Computed values

DFT (r2SCAN) gives Ba<sub>2</sub>Zn<sub>4</sub>Ge<sub>3</sub>Bi (space group P-4m2) (remark: metallic, and in good metals electrons carry most of the heat) a bulk over shear modulus of 1.88, a longitudinal sound speed of 3.74 km/s, a transverse sound speed of 2.08 km/s, a mean sound speed of 2.32 km/s, a Debye temperature of 242 K and a minimum lattice thermal conductivity of 0.54 W/(m K). r2SCAN+rVV10 gives MnIn<sub>2</sub>SeS<sub>3</sub> (space group P1) a bulk over shear modulus of 2.12, a longitudinal sound speed of 3.66 km/s, a transverse sound speed of 1.97 km/s, a mean sound speed of 2.20 km/s, a Debye temperature of 223 K and a minimum lattice thermal conductivity of 0.49 W/(m K). r2SCAN+rVV10 predicts that Nd(NH<sub>2</sub>SO<sub>3</sub>)<sub>3</sub>·2H<sub>2</sub>O (space group P-1) has a bulk over shear modulus of 1.76, a longitudinal sound speed of 4.30 km/s, a transverse sound speed of 2.45 km/s, a mean sound speed of 2.72 km/s, a Debye temperature of 376 K and a minimum lattice thermal conductivity of 1.1 W/(m K). DFT (r2SCAN) gives PrRhZn (space group Pnma) (remark: metallic, and in good metals electrons carry most of the heat) a bulk over shear modulus of 3.07, a longitudinal sound speed of 4.02 km/s, a transverse sound speed of 1.91 km/s, a mean sound speed of 2.15 km/s, a Debye temperature of 235 K and a minimum lattice thermal conductivity of 0.59 W/(m K). DFT (r2SCAN) gives Mn<sub>6</sub>Fe<sub>7</sub> (space group R-3m) (remark: metallic, and in good metals electrons carry most of the heat) a bulk over shear modulus of 1.41, a longitudinal sound speed of 5.64 km/s, a transverse sound speed of 3.41 km/s, a mean sound speed of 3.77 km/s, a Debye temperature of 479 K and a minimum lattice thermal conductivity of 1.3 W/(m K). DFT (r2SCAN) predicts that SrCuScTe<sub>2</sub>S (space group Cmcm) has a bulk over shear modulus of 1.61, a longitudinal sound speed of 4.25 km/s, a transverse sound speed of 2.48 km/s, a mean sound speed of 2.75 km/s, a Debye temperature of 280 K and a minimum lattice thermal conductivity of 0.60 W/(m K). DFT (r2SCAN) gives europium hydride bromide (EuHBr) (space group P4/nmm) a bulk over shear modulus of 1.59, a longitudinal sound speed of 3.34 km/s, a transverse sound speed of 1.95 km/s, a mean sound speed of 2.17 km/s, a Debye temperature of 235 K and a minimum lattice thermal conductivity of 0.53 W/(m K). DFT (r2SCAN) gives BaNiPdZn (space group R3m) (remark: metallic, and in good metals electrons carry most of the heat) a bulk over shear modulus of 2.43, a longitudinal sound speed of 3.62 km/s, a transverse sound speed of 1.87 km/s, a mean sound speed of 2.09 km/s, a Debye temperature of 221 K and a minimum lattice thermal conductivity of 0.52 W/(m K). DFT (r2SCAN) gives Ti<sub>3</sub>Zn<sub>2</sub>Sn (space group Cmmm) (remark: metallic, and in good metals electrons carry most of the heat) a bulk over shear modulus of 1.51, a longitudinal sound speed of 5.64 km/s, a transverse sound speed of 3.34 km/s, a mean sound speed of 3.70 km/s, a Debye temperature of 431 K and a minimum lattice thermal conductivity of 1.0 W/(m K). DFT (r2SCAN) predicts that MnCo5Ga2 (space group I4/mmm) (remark: metallic, and in good metals electrons carry most of the heat) has a bulk over shear modulus of 1.97, a longitudinal sound speed of 6.04 km/s, a transverse sound speed of 3.32 km/s, a mean sound speed of 3.71 km/s, a Debye temperature of 487 K and a minimum lattice thermal conductivity of 1.4 W/(m K). DFT (r2SCAN) gives Sr<sub>6</sub>Sn<sub>2</sub>N (space group Fm-3m) a bulk over shear modulus of 1.15, a longitudinal sound speed of 3.93 km/s, a transverse sound speed of 2.49 km/s, a mean sound speed of 2.74 km/s, a Debye temperature of 255 K and a minimum lattice thermal conductivity of 0.48 W/(m K). DFT (r2SCAN) gives MgAuZn<sub>4</sub> (space group F-43m) (remark: metallic, and in good metals electrons carry most of the heat) a bulk over shear modulus of 3.73, a longitudinal sound speed of 3.89 km/s, a transverse sound speed of 1.73 km/s, a mean sound speed of 1.95 km/s, a Debye temperature of 235 K and a minimum lattice thermal conductivity of 0.67 W/(m K).